Calculated properties

Calculations on AlAsO3 [R-3] with r2SCAN+rVV10 yield a vertical distance between the top and bottom atoms of a layer of 3.74 Å, a single-layer strain on separation from the parent crystal of 0.0 %, an interlayer d-spacing of the bulk of 6.32 Å and a shortest distance between atoms in adjacent layers of 3.75 Å.
With r2SCAN+rVV10, we obtain for AgCrP₂S₆ [P2/c, No. 13] a vertical distance between the top and bottom atoms of a layer of 3.75 Å, an interlayer d-spacing of the bulk of 6.51 Å and a shortest distance between atoms in adjacent layers of 3.60 Å.